Relaxed structures from a DFT study of atomic Al adsorbed on Al/Rh-terminated RhAl(110) precovered with 4.9 AlCl per nm²

They can include metastable forms and reference structures, such as a clean host or a free molecule. Learned potentials proposed many of the starting structures, and made any amorphous part.

A slab (Al38Cl5Rh32), relaxed in rev-vdW-DF2 with the first 32 atoms held:
75
Lattice="10.3569 0 0 -3.4523 9.7646 0 0 0 22.5" pbc="T T F"
Rh 0.863 1.221 6
Al 3.452 1.221 6
Rh 6.042 1.221 6
Al 8.631 1.221 6
Al 0 3.662 6
Rh 2.589 3.662 6
Al 5.178 3.662 6
Rh 7.768 3.662 6
Rh -0.863 6.103 6
Al 1.726 6.103 6
Rh 4.315 6.103 6
Al 6.905 6.103 6
Al -1.726 8.544 6
Rh 0.863 8.544 6
Al 3.452 8.544 6
Rh 6.042 8.544 6
Al 0 0 8.114
Rh 2.589 0 8.114
Al 5.178 0 8.114
Rh 7.768 0 8.114
Rh -0.863 2.441 8.114
Al 1.726 2.441 8.114
Rh 4.315 2.441 8.114
Al 6.905 2.441 8.114
Al -1.726 4.882 8.114
Rh 0.863 4.882 8.114
Al 3.452 4.882 8.114
Rh 6.042 4.882 8.114
Rh -2.589 7.324 8.114
Al 0 7.324 8.114
Rh 2.589 7.324 8.114
Al 5.179 7.324 8.114
Rh 0.832 1.222 10.204
Al 3.449 1.216 10.2
Rh 6.054 1.227 10.215
Al 8.634 1.216 10.238
Al -0.007 3.664 10.231
Rh 2.591 3.675 10.215
Al 5.187 3.675 10.219
Rh 7.797 3.651 10.239
Rh -0.82 6.071 10.238
Al 1.721 6.104 10.238
Rh 4.295 6.127 10.239
Al 6.921 6.126 10.232
Al -1.745 8.518 10.23
Rh 0.875 8.515 10.204
Al 3.457 8.538 10.231
Rh 5.997 8.574 10.238
Al 5.136 0.022 12.206
Al 1.76 2.408 12.206
Rh 2.615 0.037 12.289
Al 6.907 2.449 12.312
Al 3.459 4.888 12.313
Rh 6.023 4.856 12.305
Rh 7.765 7.32 12.261
Rh 4.324 2.454 12.416
Al 8.56 4.934 12.439
Al 5.251 7.274 12.439
Al -0.086 7.386 12.408
Al -3.365 9.704 12.408
Rh -0.849 2.419 12.461
Rh 0.86 4.87 12.471
Rh 2.564 7.329 12.461
Rh 4.304 9.758 12.471
Al 3.379 1.117 14.298
Al 5.267 3.785 14.277
Al 8.642 1.196 14.377
Al 0.331 3.405 14.352
Al 1.7 6.104 14.377
Al 3.1 8.77 14.351
Cl 4.953 0.048 15.769
Cl 1.849 2.244 15.769
Cl 5.301 3.821 16.389
Cl 8.607 1.2 16.506
Cl 1.727 6.074 16.505

A slab (Al38Cl5Rh32), relaxed in rev-vdW-DF2 with the first 32 atoms held:
75
Lattice="10.3569 0 0 -3.4523 9.7646 0 0 0 22.5" pbc="T T F"
Rh 0.863 1.221 6
Al 3.452 1.221 6
Rh 6.042 1.221 6
Al 8.631 1.221 6
Al 0 3.662 6
Rh 2.589 3.662 6
Al 5.178 3.662 6
Rh 7.768 3.662 6
Rh -0.863 6.103 6
Al 1.726 6.103 6
Rh 4.315 6.103 6
Al 6.905 6.103 6
Al -1.726 8.544 6
Rh 0.863 8.544 6
Al 3.452 8.544 6
Rh 6.042 8.544 6
Al 0 0 8.114
Rh 2.589 0 8.114
Al 5.178 0 8.114
Rh 7.768 0 8.114
Rh -0.863 2.441 8.114
Al 1.726 2.441 8.114
Rh 4.315 2.441 8.114
Al 6.905 2.441 8.114
Al -1.726 4.882 8.114
Rh 0.863 4.882 8.114
Al 3.452 4.882 8.114
Rh 6.042 4.882 8.114
Rh -2.589 7.324 8.114
Al 0 7.324 8.114
Rh 2.589 7.324 8.114
Al 5.179 7.324 8.114
Rh 0.842 1.234 10.243
Al 3.455 1.213 10.228
Rh 6.02 1.234 10.229
Al 8.637 1.215 10.225
Al -0.004 3.658 10.231
Rh 2.583 3.652 10.221
Al 5.185 3.658 10.221
Rh -0.842 6.092 10.231
Al 1.718 6.118 10.22
Rh 4.338 6.101 10.209
Al 6.906 6.11 10.225
Al -1.726 8.545 10.224
Rh 0.863 8.543 10.217
Al 3.449 8.544 10.217
Rh 6.044 8.541 10.211
Rh 7.77 3.659 10.255
Al 3.452 4.89 12.194
Rh 2.633 0.036 12.322
Rh 7.8 0.034 12.297
Al 1.726 2.428 12.332
Al 6.895 2.431 12.33
Al -1.726 4.899 12.314
Rh 2.557 7.294 12.329
Rh 7.736 7.286 12.316
Rh 0.855 4.872 12.428
Rh 6.034 4.89 12.445
Al -0.063 7.377 12.417
Al 5.114 7.386 12.396
Al -3.383 9.702 12.401
Al 1.797 9.715 12.382
Rh 4.323 2.445 12.451
Rh 9.493 2.438 12.491
Al 8.498 1.05 14.309
Al 3.393 1.07 14.311
Al 4.938 3.849 14.34
Al 2.023 6.057 14.285
Al 6.994 6.251 14.309
Al -0.029 3.708 14.358
Cl 3.497 4.963 15.806
Cl 8.201 0.98 16.393
Cl 3.374 1.085 16.425
Cl -0.016 4.025 16.448
Cl 7.028 6.274 16.421

A slab (Al38Cl5Rh32), relaxed in rev-vdW-DF2 with the first 32 atoms held:
75
Lattice="10.3569 0 0 -3.4523 9.7646 0 0 0 22.5" pbc="T T F"
Rh 0.863 1.221 6
Al 3.452 1.221 6
Rh 6.042 1.221 6
Al 8.631 1.221 6
Al 0 3.662 6
Rh 2.589 3.662 6
Al 5.178 3.662 6
Rh 7.768 3.662 6
Rh -0.863 6.103 6
Al 1.726 6.103 6
Rh 4.315 6.103 6
Al 6.905 6.103 6
Al -1.726 8.544 6
Rh 0.863 8.544 6
Al 3.452 8.544 6
Rh 6.042 8.544 6
Al 0 0 8.114
Rh 2.589 0 8.114
Al 5.178 0 8.114
Rh 7.768 0 8.114
Rh -0.863 2.441 8.114
Al 1.726 2.441 8.114
Rh 4.315 2.441 8.114
Al 6.905 2.441 8.114
Al -1.726 4.882 8.114
Rh 0.863 4.882 8.114
Al 3.452 4.882 8.114
Rh 6.042 4.882 8.114
Rh -2.589 7.324 8.114
Al 0 7.324 8.114
Rh 2.589 7.324 8.114
Al 5.179 7.324 8.114
Rh 0.86 1.232 10.205
Al 3.455 1.217 10.207
Rh 6.038 1.211 10.183
Al 8.625 1.217 10.209
Al -0.001 3.678 10.222
Rh 2.598 3.665 10.213
Al 5.178 3.667 10.225
Rh 7.759 3.677 10.234
Rh -0.891 6.129 10.243
Al 1.738 6.129 10.233
Rh 4.36 6.068 10.241
Al -1.723 8.542 10.244
Al 3.44 8.516 10.229
Rh 6.067 8.509 10.217
Rh 0.818 8.572 10.227
Al 6.896 6.1 10.277
Al 10.337 0.023 12.238
Rh 7.801 0.034 12.28
Al 1.726 2.448 12.301
Rh 4.326 2.422 12.297
Al 6.909 2.417 12.273
Rh 0.84 4.858 12.306
Al 8.624 4.886 12.327
Rh 2.583 7.323 12.256
Rh 2.583 0.049 12.436
Rh -0.866 2.453 12.418
Al 3.378 4.929 12.439
Al 0.064 7.296 12.445
Al 5.102 7.378 12.422
Al 1.807 9.71 12.394
Rh -2.576 7.343 12.524
Rh 5.987 4.836 12.561
Al 8.559 1.09 14.311
Al 0.118 3.753 14.275
Al 3.547 1.277 14.402
Al 6.911 6.07 14.405
Al -1.942 8.817 14.419
Al 5.237 3.312 14.485
Cl 10.066 0.001 15.74
Cl 7.134 2.077 15.775
Cl -0.447 9.382 16.092
Cl 0.345 3.668 16.374
Cl 7.143 6.042 16.515

A slab (Al38Cl5Rh32), relaxed in rev-vdW-DF2 with the first 32 atoms held:
75
Lattice="10.3569 0 0 -3.4523 9.7646 0 0 0 22.5" pbc="T T F"
Rh 0.863 1.221 6
Al 3.452 1.221 6
Rh 6.042 1.221 6
Al 8.631 1.221 6
Al 0 3.662 6
Rh 2.589 3.662 6
Al 5.178 3.662 6
Rh 7.768 3.662 6
Rh -0.863 6.103 6
Al 1.726 6.103 6
Rh 4.315 6.103 6
Al 6.905 6.103 6
Al -1.726 8.544 6
Rh 0.863 8.544 6
Al 3.452 8.544 6
Rh 6.042 8.544 6
Al 0 0 8.114
Rh 2.589 0 8.114
Al 5.178 0 8.114
Rh 7.768 0 8.114
Rh -0.863 2.441 8.114
Al 1.726 2.441 8.114
Rh 4.315 2.441 8.114
Al 6.905 2.441 8.114
Al -1.726 4.882 8.114
Rh 0.863 4.882 8.114
Al 3.452 4.882 8.114
Rh 6.042 4.882 8.114
Rh -2.589 7.324 8.114
Al 0 7.324 8.114
Rh 2.589 7.324 8.114
Al 5.179 7.324 8.114
Rh 0.868 1.231 10.225
Al 3.463 1.225 10.224
Rh 6.05 1.218 10.223
Al 8.618 1.219 10.233
Rh 7.787 3.641 10.238
Al 0 3.662 10.231
Rh 2.57 3.683 10.239
Al 5.178 3.662 10.217
Rh -0.868 6.093 10.225
Al 1.739 6.105 10.233
Rh 4.307 6.106 10.223
Al 6.894 6.099 10.224
Al -1.726 8.544 10.21
Al 3.452 8.544 10.233
Rh 6.048 8.525 10.214
Rh 0.857 8.563 10.214
Al -0.028 7.348 12.223
Al -3.425 9.741 12.222
Al 1.743 2.446 12.319
Rh 4.302 2.403 12.308
Rh 6.055 4.92 12.308
Al 8.614 4.877 12.319
Rh 7.797 0.035 12.357
Al 6.839 2.481 12.428
Al 3.518 4.843 12.428
Rh 2.559 7.288 12.357
Rh 7.761 7.328 12.435
Al 5.108 7.365 12.389
Al 1.796 9.724 12.39
Rh -0.856 9.761 12.435
Rh -0.848 2.44 12.46
Rh 0.848 4.883 12.46
Al 8.841 0.906 14.314
Al 3.561 1.349 14.287
Al 6.794 5.976 14.287
Al 1.517 6.418 14.315
Al -0.001 3.661 14.363
Al -1.727 8.545 14.382
Cl -0.135 7.475 15.776
Cl -3.321 9.615 15.776
Cl 3.572 1.464 16.398
Cl 6.773 5.864 16.398
Cl -0.006 3.662 16.483

A slab (Al38Cl5Rh32), relaxed in rev-vdW-DF2 with the first 32 atoms held:
75
Lattice="10.3569 0 0 -3.4523 9.7646 0 0 0 22.5" pbc="T T F"
Rh 0.863 1.221 6
Al 3.452 1.221 6
Rh 6.042 1.221 6
Al 8.631 1.221 6
Al 0 3.662 6
Rh 2.589 3.662 6
Al 5.178 3.662 6
Rh 7.768 3.662 6
Rh -0.863 6.103 6
Al 1.726 6.103 6
Rh 4.315 6.103 6
Al 6.905 6.103 6
Al -1.726 8.544 6
Rh 0.863 8.544 6
Al 3.452 8.544 6
Rh 6.042 8.544 6
Al 0 0 8.114
Rh 2.589 0 8.114
Al 5.178 0 8.114
Rh 7.768 0 8.114
Rh -0.863 2.441 8.114
Al 1.726 2.441 8.114
Rh 4.315 2.441 8.114
Al 6.905 2.441 8.114
Al -1.726 4.882 8.114
Rh 0.863 4.882 8.114
Al 3.452 4.882 8.114
Rh 6.042 4.882 8.114
Rh -2.589 7.324 8.114
Al 0 7.324 8.114
Rh 2.589 7.324 8.114
Al 5.179 7.324 8.114
Rh 0.886 1.215 10.234
Al 3.442 1.228 10.23
Rh 6.044 1.224 10.222
Al 8.637 1.224 10.223
Rh 2.603 3.642 10.234
Al -0.006 3.666 10.225
Al 5.18 3.668 10.223
Rh 7.77 3.665 10.21
Rh -0.865 6.099 10.21
Al 1.725 6.096 10.223
Rh 4.302 6.122 10.233
Al 6.912 6.098 10.225
Al -1.732 8.54 10.223
Rh 0.861 8.54 10.222
Al 3.463 8.537 10.23
Rh 6.019 8.55 10.233
Al 5.179 0 12.21
Al 0.001 -0.001 12.305
Rh 9.467 2.419 12.319
Al 6.916 2.456 12.315
Rh 6.03 4.849 12.318
Rh 0.875 4.915 12.319
Al 3.453 4.882 12.305
Rh -2.561 7.345 12.318
Al -0.01 7.308 12.315
Rh 2.585 0.013 12.449
Rh 4.302 2.441 12.449
Al 1.65 2.495 12.43
Rh 2.603 7.324 12.447
Al 5.255 7.269 12.43
Rh 4.32 9.751 12.447
Al -1.726 4.882 12.496
Al 3.689 1.054 14.347
Al 8.746 1.35 14.302
Al 5.269 3.81 14.302
Al 1.643 5.951 14.302
Al -1.836 8.409 14.302
Al 3.217 8.71 14.345
Cl 1.729 9.763 15.828
Cl 8.795 1.316 16.413
Cl 5.266 3.827 16.414
Cl 1.692 5.916 16.413
Cl -1.854 8.408 16.414

A slab (Al37Cl5Rh32), relaxed in rev-vdW-DF2 with the first 32 atoms held:
74
Lattice="10.3569 0 0 -3.4523 9.7646 0 0 0 22.5" pbc="T T F"
Rh 0.863 1.221 6
Al 3.452 1.221 6
Rh 6.042 1.221 6
Al 8.631 1.221 6
Al 0 3.662 6
Rh 2.589 3.662 6
Al 5.178 3.662 6
Rh 7.768 3.662 6
Rh -0.863 6.103 6
Al 1.726 6.103 6
Rh 4.315 6.103 6
Al 6.905 6.103 6
Al -1.726 8.544 6
Rh 0.863 8.544 6
Al 3.452 8.544 6
Rh 6.042 8.544 6
Al 0 0 8.114
Rh 2.589 0 8.114
Al 5.178 0 8.114
Rh 7.768 0 8.114
Rh -0.863 2.441 8.114
Al 1.726 2.441 8.114
Rh 4.315 2.441 8.114
Al 6.905 2.441 8.114
Al -1.726 4.882 8.114
Rh 0.863 4.882 8.114
Al 3.452 4.882 8.114
Rh 6.042 4.882 8.114
Rh -2.589 7.324 8.114
Al 0 7.324 8.114
Rh 2.589 7.324 8.114
Al 5.179 7.324 8.114
Rh 0.869 1.223 10.214
Al 3.463 1.214 10.233
Rh 6.048 1.216 10.211
Al 8.618 1.223 10.233
Rh 7.783 3.645 10.222
Al 0.004 3.671 10.227
Rh 2.593 3.665 10.2
Al 5.174 3.662 10.22
Rh -0.877 6.121 10.227
Al 1.748 6.12 10.239
Rh 4.335 6.089 10.193
Al 6.902 6.104 10.235
Al -1.715 8.534 10.246
Al 3.433 8.524 10.243
Rh 6.051 8.529 10.208
Rh 0.824 8.567 10.225
Al -3.419 9.742 12.226
Rh 7.801 0.04 12.328
Rh 4.3 2.409 12.296
Al 1.741 2.452 12.307
Rh 0.855 4.853 12.312
Rh 6.041 4.917 12.304
Al 8.62 4.887 12.309
Rh 2.589 7.3 12.264
Rh -0.854 2.442 12.437
Al 6.842 2.481 12.435
Al 5.101 7.368 12.392
Al 1.8 9.713 12.403
Al 3.448 4.871 12.517
Rh -2.591 7.326 12.471
Al 0.063 7.269 12.452
Rh -0.853 9.746 12.479
Al 8.824 0.954 14.267
Al 3.551 1.388 14.301
Al 0.071 3.828 14.298
Al 6.753 5.964 14.307
Al -1.836 8.61 14.462
Cl 10.207 0.023 15.799
Cl -0.745 7.855 16.123
Cl 3.438 1.776 16.363
Cl -0.191 3.835 16.387
Cl 6.453 5.859 16.383
